## As2 S2 Se1 (#14)
HSE06 results
computed Eg^dir: 1.92 eV

## gallite (CuGaS2)
B3LYP results
computed Eg^dir: 2.18 eV
computed fundamental gap including spin–orbit effects: 2.18 eV
crystal density: 4.13 g/cm3
energy above the convex hull of competing phases: -92 meV/atom
experiment: band gap = 2.4 eV (chalcopyrite, 300 K), band gap = 2.53 eV (chalcopyrite, 298 K, direct), density = 4.35 g/cm³ (gallite, calculated from X-ray cell)

## Ca2 F1 P1 (#166)
HSE06 results
computed Eg^dir: 1.98 eV

## Ag1 Ga5 Te8 (#111)
HSE06 results
computed Eg^dir: 1.08 eV

## KTiTaO5 (Pnma)
r2SCANh results
computed Eg^dir: 4.59 eV
computed fundamental gap including spin–orbit effects: 4.52 eV
crystal density: 5.16 g/cm3
energy above the convex hull of competing phases: 21 meV/atom

## Cu2HgSnTe3Se (Cm)
HSEsol results
computed Eg^dir: 0.36 eV
computed fundamental gap including spin–orbit effects: 0.18 eV
crystal density: 6.76 g/cm3
energy above the convex hull of competing phases: 9 meV/atom

## B3 O6 Sb1 (#5)
HSE06 results
computed Eg^dir: 5.85 eV
computed fundamental gap including spin–orbit effects: 5.29 eV

## Ca1 O5 Sr4 (#166)
HSE06 results
computed Eg^dir: 4.98 eV

## rhombohedral Al4C3
HSE06 results
computed Eg^dir: 2.90 eV

## O6 V1 Y3 (#148)
HSE06 results
computed Eg^dir: 3.11 eV

## As1 Cu3 S2 Se2 (#31)
HSE06 results
computed Eg^dir: 0.60 eV

## Cd2 S3 Zn1 (#44)
HSE06 results
computed Eg^dir: 2.35 eV
crystal density: 4.55 g/cm3
energy above the convex hull of competing phases: 12 meV/atom

## Ba5 O2 Sb2 (#123)
HSE06 results
computed Eg^dir: 0.88 eV

## CdIn2Se2S2 (P-42m)
r2SCAN+rVV10 results
computed Eg^dir: 1.38 eV

## Ga1 In1 Te4 Zn1 (#82)
HSE06 results
computed Eg^dir: 1.80 eV
crystal density: 5.54 g/cm3
energy above the convex hull of competing phases: 3 meV/atom

## As2 O8 Sr3 (#166)
HSE06 results
computed Eg^dir: 6.27 eV

## Li1 S2 Si1 (#13)
HSE06 results
computed Eg^dir: 3.77 eV

## Al1 Cl4 Cs1 (#62)
HSE06 results
computed Eg^dir: 6.99 eV
computed fundamental gap including spin–orbit effects: 6.98 eV

## orthorhombic Sc2W3O12
HSE06 results
computed Eg^dir: 5.87 eV
computed fundamental gap including spin–orbit effects: 5.76 eV

## Cd1 Cu2 S3 Se1 Si1 (#8)
HSE06 results
computed Eg^dir: 2.10 eV
crystal density: 4.55 g/cm3
energy above the convex hull of competing phases: 7 meV/atom

## Rb2MnCl6 (Fm-3m)
HSE06 results
computed Eg^dir: 2.21 eV
computed fundamental gap including spin–orbit effects: 2.16 eV

## Al1 As1 O3 (#62)
HSE06 results
computed Eg^dir: 4.91 eV

## B2 Ba1 O7 Sb2 (#155)
HSE06 results
computed Eg^dir: 4.15 eV

## Ca1 Ge1 Se2 (#6)
HSE06 results
computed Eg^dir: 1.14 eV

## Ag1 B1 O4 Zn2 (#121)
HSE06 results
computed Eg^dir: 3.06 eV
crystal density: 6.22 g/cm3
energy above the convex hull of competing phases: 59 meV/atom

## Pb1 Sn1 Te2 (#166)
r²SCAN results
computed Eg^dir: 0.62 eV

## Cs1 Mn1 Se3 Sm1 (#63)
HSE06 results
remark: 4f levels left out
computed Eg^dir: 2.93 eV

## MgSnP2 (I-42d)
HSE06 results
computed Eg^dir: 2.13 eV
computed fundamental gap including spin–orbit effects: 2.11 eV
crystal density: 3.41 g/cm3
energy above the convex hull of competing phases: -3 meV/atom

## I1 O5 Sm1 (#15)
HSE06 results
remark: 4f levels left out
computed Eg^dir: 3.34 eV

## Mg2CoH5 (P4/nmm)
HSE06 results
computed Eg^dir: 2.61 eV

## Mg2 O5 Te1 (#15)
HSE06 results
computed Eg^dir: 4.56 eV
computed fundamental gap including spin–orbit effects: 4.41 eV

## Ag2 Cd1 Ge1 S1 Se3 (#8)
HSE06 results
computed Eg^dir: 1.06 eV